Relaxed structures from a DFT study of vanadium (V, which isn't a vacancy) on In's site in InAlP2 (P-4m2)

They can include metastable forms and reference structures, such as a clean host or a free molecule. Learned potentials proposed many of the starting structures, and made any amorphous part.

A periodic cell (Al12In11P24V, charge +1, net moment 1 μB), relaxed in DD-RSH-CAM:
48
Lattice="-4.0164 -8.0328 -5.6938 4.0164 -8.0328 5.6938 -8.0328 4.0164 5.6938" pbc="T T T"
Al -6.05 -6.053 -2.861
P -2.007 -12.027 -1.57
P -6.021 -8.038 -1.558
P -6.073 -4.037 -1.577
P -2.04 -4.046 -1.577
P -2.004 -8.04 -1.541
In -4.011 -12.033 -0.007
In -4.02 -8.043 0.011
In -8.088 -4.023 0
In -4.05 -4.03 -0.014
P -0.008 -14.21 1.477
P -8.022 -6.028 1.539
P -3.999 -6.027 1.548
P 0.037 -5.995 1.549
P -8.032 -2.006 1.529
P -4.017 -2.018 1.532
P 0.003 -1.86 1.472
P -4.019 -10.052 1.575
P 0.022 -10.076 1.558
Al -6.042 -10.023 2.848
Al -1.997 -10.049 2.845
Al -10.019 -5.997 2.828
Al -6.007 -6.017 2.835
Al -1.98 -6.013 2.831
Al -10.029 -2.046 2.828
Al -6.025 -2.015 2.83
Al -2.017 -1.986 2.825
P -5.991 -8.024 4.132
P -1.926 -8.028 4.12
P -6.022 -4.014 4.127
P -1.981 -3.998 4.107
P -6.027 -0.007 4.124
P -6.206 -12.049 4.18
P 2.187 -8.037 4.18
In -8.043 0.029 5.65
In -8.01 -8.064 5.655
In -3.96 -8.036 5.666
In 0.065 -8.025 5.715
In -8.015 -4.021 5.697
In -3.999 -4.006 5.659
In -4.017 0.003 5.678
P -4.011 -6.024 7.207
P -0.021 -6.002 7.247
P -4.001 -2.005 7.22
Al -5.987 -6.056 8.531
Al -2.043 -6.039 8.533
Al -5.977 -1.982 8.534
V -4.019 -4.018 11.381

A periodic cell (Al12In11P24V, net moment 2 μB), relaxed in DD-RSH-CAM:
48
Lattice="-4.0164 -8.0328 -5.6938 4.0164 -8.0328 5.6938 -8.0328 4.0164 5.6938" pbc="T T T"
Al -6.026 -6.032 -2.862
Al -2.021 -6.037 -2.864
P -2.004 -12.039 -1.561
P -6.027 -8.033 -1.561
P -2.01 -8.036 -1.558
P -6.045 -4.026 -1.56
P -2.017 -4.03 -1.563
In -4.007 -12.047 0.001
In -4.019 -8.038 0.002
In -0.002 -8.035 0.005
In -8.074 -4.017 -0.015
In -4.027 -4.018 -0.007
In -0.007 -3.985 -0.004
V -0.007 -0.002 0.004
P -0.009 -14.152 1.494
P -8.032 -6.022 1.545
P -8.034 -2.011 1.548
P -4.018 -2.009 1.546
P -0.003 -1.915 1.493
P 0.009 -10.058 1.555
P -4.021 -10.045 1.565
P -4.011 -6.025 1.55
P 0.018 -6.009 1.55
Al -2.003 -10.045 2.848
Al -10.048 -6.017 2.83
Al -6.022 -6.024 2.843
Al -1.994 -6.023 2.84
Al -6.026 -2.01 2.842
Al -2.002 -2 2.831
Al -6.034 -10.048 2.863
P -6.017 -8.029 4.137
P -1.979 -8.031 4.136
P -6.028 -4.016 4.138
P -1.993 -4.01 4.126
P -6.033 0 4.132
P -6.135 -12.05 4.188
P 2.109 -8.034 4.183
In -8.025 -8.064 5.693
In -3.999 -8.036 5.687
In 0.042 -8.029 5.69
In -4.007 -4.01 5.682
In -4.021 0.001 5.687
P -4.018 -6.023 7.234
P -4.011 -2.006 7.242
P -0.014 -6.022 7.25
Al -6.013 -6.026 8.55
Al -2.027 -6.016 8.549
Al -6.006 -2.01 8.552

A periodic cell (Al12In11P24V, charge -1, net moment 3 μB), relaxed in DD-RSH-CAM:
48
Lattice="-4.0164 -8.0328 -5.6938 4.0164 -8.0328 5.6938 -8.0328 4.0164 5.6938" pbc="T T T"
Al -2.022 -10.05 -2.835
Al -5.99 -6.016 -2.848
Al -2.008 -6.008 -2.822
P -1.977 -12.07 -1.551
P -6.028 -8.03 -1.553
P -2.003 -8.033 -1.547
P -6.042 -4.014 -1.538
P -1.987 -3.997 -1.534
In -3.987 -12.064 0
In 0.014 -12.135 0.034
In -4.016 -8.037 0.002
In -0.003 -8.035 0.011
In -8.112 -4.013 -0.04
In -4.014 -4.003 -0.002
In 0.004 -3.926 0.043
P -0.007 -10.073 1.525
P -8.045 -6.011 1.549
P -0.003 -6 1.528
P -8.04 -2.015 1.547
P 0.036 -14.136 1.581
P -4.015 -10.05 1.554
P -4.016 -6.021 1.554
P -4.002 -1.997 1.558
P 0.027 -1.9 1.551
Al -1.998 -10.053 2.842
Al -6.035 -6.029 2.842
Al -1.996 -6.026 2.842
Al -6.028 -1.997 2.834
Al -1.966 -2.008 2.839
Al -6.029 -10.085 2.858
P -6.032 -8.047 4.125
P -1.985 -8.039 4.132
P 2.041 -8.049 4.064
P -6.034 -4.012 4.13
P -1.995 -4.02 4.141
P -6.046 0.012 4.13
P -6.142 -12.06 4.171
In -4.01 -8.047 5.672
In 0.066 -8.036 5.658
V 3.918 -8.004 5.686
In -4.015 -4.017 5.682
In -4.032 0.015 5.682
P -4.01 -6.038 7.221
P 0.017 -6.04 7.246
P -4.013 -2 7.227
Al -6.028 -6.035 8.511
Al -2.005 -5.995 8.54
Al -6.027 -2.019 8.519

A periodic cell (Al12In11P24V, charge -2, net moment 4 μB), relaxed in DD-RSH-CAM:
48
Lattice="-4.0164 -8.0328 -5.6938 4.0164 -8.0328 5.6938 -8.0328 4.0164 5.6938" pbc="T T T"
Al -5.974 -6.028 -2.866
Al -2.018 -10.053 -2.838
Al -2.013 -6.008 -2.836
P -1.993 -12.073 -1.557
P -6.027 -8.03 -1.556
P -6.037 -4.021 -1.553
P -1.995 -8.032 -1.545
P -1.995 -3.997 -1.549
In 0.006 -12.137 0.025
In -4.015 -8.039 -0.001
In 0.003 -8.034 0.013
In -8.084 -4.012 -0.029
In -4.018 -4.006 -0.004
In 0.003 -3.928 0.032
P -0.009 -10.077 1.522
P -0.011 -5.991 1.524
P 0.042 -14.146 1.56
P -4.015 -10.048 1.556
P -8.034 -6.013 1.557
P -4.014 -6.023 1.555
P -8.031 -2.011 1.556
P -3.997 -2 1.558
P 0.035 -1.912 1.554
Al -2 -10.05 2.845
Al -6.028 -6.028 2.846
Al -2 -6.029 2.85
Al 1.991 -6.038 2.822
Al -6.019 -1.999 2.837
Al -1.957 -1.998 2.829
Al -6.028 -10.089 2.862
P -6.033 -8.048 4.125
P -1.998 -8.039 4.141
P 2.007 -8.041 4.059
P -6.024 -4.012 4.134
P -2.004 -4.016 4.132
P -6.037 0.015 4.128
P -6.121 -12.051 4.188
In -4.02 -8.04 5.682
In 0.061 -8.031 5.672
V 3.897 -8.025 5.671
In -4.009 -4.021 5.692
In 0.012 -4.027 5.69
In -4.024 0.012 5.687
P -4.01 -6.035 7.241
P 0.019 -6.032 7.25
P -4.016 -2.002 7.236
Al -6.041 -6.025 8.515
Al -1.998 -5.981 8.552
